Simulation summary

Compound & Space group & System & Theory & Remark & Result \\
\hline
hexagonal La₂O₃ & P3̄m1 & Y–Ge defect pair (Y(La)–Ge(La)), charge -3, atom: O with 4 La at 2.37 to 3.26 Å and 1 Y at 2.38 Å, 2.4 Å from the defect & PBEsol ΔSCF on r2SCAN geometries & such values missed their lab check & O 1s XPS chemical shift vs. the equivalent site in the defect-free crystal -0.49 eV; ΔEB(O 1s) relative to the perfect-crystal O site average -0.75 eV \\
Ga-Zn-O in the amorphous phase (Ga:Zn at. ratio 1:1) & - & O atom (neighbours Ga at 1.87 Å (which has 4 O), Zn at 1.97 Å (4 O), Zn at 2.05 Å (4 O), Zn at 2.07 Å (4 O)), defect-free, melt-quenched sample 7 & LAK ΔSCF on r2SCAN geometries & not checked against measurements; a learned potential made the glass & O 1s binding energy relative to the average for oxygen in the defect-free film 0.26 eV \\
a-SiO₂ terminated by OSi(CH3)3 (2.1 nm⁻²) and OH (2.1 nm⁻²) & - & O atom (in O2; bonded to O, and to C of the surface) of reacted O2 (turned into CH3O2 (with CH3 from the slab, on Si)), at a coverage of 0.69/nm² & PBEsol ΔSCF on r2SCAN+rVV10 geometries & not checked against measurements; one small patch, and a learned potential made the glass; the surface is metastable, as it has a lower form; other products may be lower; less sure, as electrons probably drifted into a level that the hole pulls down & ΔBE(O 1s) vs. gas-phase H₂O (reference O bonded to 2 H) -1.34 eV \\
m-phase HfO₂(001) on an amorphous SiO₂ layer & - & O atom (bonded to 1 Si at 1.80 Å and 2 Hf at 2.03 to 2.12 Å; 3.4 Å from the defect's centre; at the interface) at an O vacancy (charge -2; 3.4 Å into the monoclinic HfO2 from the interface) in a stack & r2SCAN ΔSCF on HSE06 geometries & atoms' shifts narrowly missed their lab check; one small model of the interface & O 1s binding energy shift with respect to the average peak position within the monoclinic HfO₂ without the defect -0.76 eV \\
a-Al₂O₃-coated a-InGaZnO₄ & - & O atom (bonded to 1 W at 1.78 Å and 2 Zn at 2.07 to 2.30 Å; bonded to the added W; 5.3 Å into the amorphous InGaZnO4 from the interface) at W on Ga's site with added H (charge +4; 6.7 Å into the amorphous InGaZnO4 from the interface) in a stack & r2SCAN ΔSCF on HSE06 geometries & atoms' shifts narrowly missed their lab check; one small model of the interface; includes a wider rearrangement of the stack & O 1s chemical shift from the average binding energy in the bulk-like region of the amorphous InGaZnO₄ in the absence of the defect 1.31 eV \\
beta-Ga₂O₃ & - & Zn–F defect pair (Zn(Ga)–F(O)), charge 0, on the O site with 3 Ga at 1.84 to 1.94 Å and the Ga site with 4 O at 1.84 to 1.87 Å, atom: O with 2 Ga at 1.81 to 1.88 Å and 1 Zn at 1.87 Å, 1.9 Å from the defect & PBEsol ΔSCF on r2SCAN geometries & such values missed their lab check & O 1s XPS chemical shift vs. the equivalent site in the defect-free crystal -0.50 eV; ΔEB(O 1s) relative to the perfect-crystal O site average -0.39 eV \\
Ga-Zn-O in the amorphous phase (Ga:Zn at. ratio 1:5) & - & O atom (of a hydroxyl; neighbours Zn at 1.97 Å (which has 4 O), Zn at 2.06 Å (3 O), Zn at 2.36 Å (5 O); H at 0.984 Å; 0.98 Å from the defect) at interstitial H (charge -1; as a hydroxyl; nearest metals Zn at 2.5 Å, Zn at 2.6 Å, Zn at 2.7 Å, Zn at 2.8 Å and Zn at 2.9 Å) & r2SCAN ΔSCF & a learned potential made the glass; metals trap two of the electrons, and in HSE06 such forms are almost never as stable as charge +1; includes a lasting rearrangement of the glass; without the cell's charged background, about 0.2 eV higher per unit of positive charge & O 1s binding energy relative to the average for oxygen in the defect-free film 0.89 eV \\
amorphous Al2O3 on amorphous In3GaZn2O8 & - & O atom (bonded to 1 Ga at 1.88 Å, 2 Zn at 1.95 to 2.05 Å and 1 In at 2.31 Å; 5.3 Å from the defect's centre; 6.9 Å into the amorphous In3GaZn2O8 from the other interface) at an O vacancy with added 2 F (charge 0; 6.6 Å into the amorphous In3GaZn2O8 from the interface) in a stack & HSE06 ΔSCF & atoms' shifts narrowly missed their lab check; one small model of the interface; includes a wider rearrangement of the stack & defect-induced shift in the O 1s binding energy of the same atom 0.71 eV \\
amorphous phase of In-Ga-Zn-O with 1:4:1 cation stoichiometry & - & random atom, undefected & LAK ΔSCF on r2SCAN geometries & not checked against measurements; a learned potential made the glass & highest of 64 site-resolved oxygen 1s binding-energy shifts, with the oxygen mean in the defect-free film taken as zero 1.09 eV; O 1s binding energy shift scatter (1σ, 64 sites) 0.44 eV; relative O 1s binding energy (O mean in the defect-free film set to zero), mean across the 12 sites with 2 Ga + 1 Zn coordination -0.02 eV; O 1s ⟨ΔEb⟩ over the 14 sites with bonds to 3 Ga (zero at the mean O binding energy of the film without defects) 0.07 eV; relative O 1s binding energy (O mean in the defect-free film set to zero), mean across the 3 sites with 3 Ga + 1 Zn coordination 0.20 eV; relative O 1s binding energy (O mean in the defect-free film set to zero), mean across the 15 sites with 1 In + 2 Ga coordination -0.10 eV \\
SiO₂ film on Si₃N₄ & - & O atom (bonded to 2 Si at 1.61 Å with an angle of 149°; 4.4 Å from the defect's centre; 3.8 Å into the amorphous SiO2 from the interface) at a Si dangling bond (backed by two N and one O) with added O (charge -1; 0.1 Å into the amorphous Si3N4 from the interface) in a stack & PBEsol ΔSCF on HSE06 geometries & atoms' shifts narrowly missed their lab check; one small model of the interface; a lower structure may be missing & O 1s chemical shift from the average binding energy in the bulk-like region of the amorphous SiO₂ in the absence of the defect -0.48 eV; oxygen 1s chemical shift excluding final-state screening, referred to the average photoemission line inside the amorphous SiO₂ film without the defect -0.45 eV; total minus initial-state O 1s BE shift, both measured from the mean line inside the amorphous SiO₂ with the defect absent -0.03 eV \\
reduced-density amorphous InGaZnO₄ (ρ = 5.24 g cm⁻³) & - & O atom (neighbours Ga at 1.84 Å (which has 4 O), Zn at 1.99 Å (4 O), In at 2.11 Å (5 O), In at 2.61 Å (4 O); 3.28 Å from the defect) at an O vacancy with one H 2.6 Å away (charge -1; as H on metal; the missing O was bonded to 2 In and 2 Zn; the metals nearest to the vacant site are In at 1.6 Å, In at 2.0 Å, Zn at 2.2 Å, Zn at 2.3 Å and Ga at 3.4 Å) & HSE06 ΔSCF on r2SCAN geometries & not checked against measurements; a learned potential made the glass; metals trap two of the electrons, and in HSE06 such forms are almost never as stable as charge +1; without the cell's charged background, about 0.2 eV higher per unit of positive charge & O 1s binding energy relative to the average for oxygen in the defect-free film -0.48 eV \\
hydroxylated wurtzite ZnO(0001) (5.6 bridging OH/nm²) & - & O atom (in C4H9O; bonded to C, and to 2 Zn of the surface) of the adsorbed product of the step OH* + tBuOH → OtBu* + H2O, at a coverage of 0.92/nm² & HSE06 ΔSCF on r2SCAN+rVV10 geometries & not checked against measurements; the slab has an unscreened polarization field; the product may have lower forms & core-level O 1s binding-energy shift (relative to O bonded to H and C in gaseous tBuOH) -4.35 eV \\
a-ZrO₂-coated a-SiO₂ & - & O atom (bonded to 1 Si at 1.60 Å and 1 Zr at 2.00 Å with an angle of 102°; 2.3 Å from the defect's centre; 1.4 Å into the amorphous SiO2 from the interface) at interstitial H (charge -1; 2.5 Å into the amorphous SiO2 from the interface) in a stack & PBEsol ΔSCF on HSE06 geometries & atoms' shifts narrowly missed their lab check; one small model of the interface; includes this model's interface dipole & O 1s chemical shift from the average binding energy in the bulk-like region of the amorphous ZrO₂ in the absence of the defect -0.08 eV; oxygen 1s chemical shift excluding final-state screening, referred to the average photoemission line inside the amorphous ZrO₂ film without the defect -0.92 eV; total minus initial-state O 1s BE shift, both measured from the mean line inside the amorphous ZrO₂ with the defect absent 0.84 eV \\
a-HfO₂-coated a-InGaZnO₄ & - & O atom (bonded to 3 Hf at 2.06 to 2.24 Å; 1.9 Å into the amorphous HfO2 from the interface) in a stack & PBEsol ΔSCF on HSE06 geometries & atoms' shifts narrowly missed their lab check; one small model of the interface & O 1s binding energy shift relative to the average inside the amorphous HfO₂ 0.24 eV; initial-state contribution to the O 1s core-level shift relative to the mean line inside the amorphous HfO₂ 0.30 eV; ΔBE(O 1s) from final-state screening (vs. a-HfO₂ interior average) -0.06 eV \\
Ga-Zn-O in the amorphous phase (Ga:Zn at. ratio 5:1) & - & O atom (neighbours Ga at 1.80 Å (which has 3 O), Ga at 1.90 Å (4 O), Ga at 1.92 Å (5 O); 2.82 Å from the defect) at an O vacancy holding one H (charge +1; as H on metal; the missing O was bonded to 3 Ga; nearest metals Ga at 1.7 Å, Ga at 1.8 Å, Ga at 2.6 Å, Ga at 3.3 Å and Ga at 3.4 Å) & r2SCAN ΔSCF & not checked against measurements; a learned potential made the glass; includes a lasting rearrangement of the glass; without the cell's charged background, about 0.2 eV higher per unit of positive charge & O 1s binding energy relative to the average for oxygen in the defect-free film 0.59 eV \\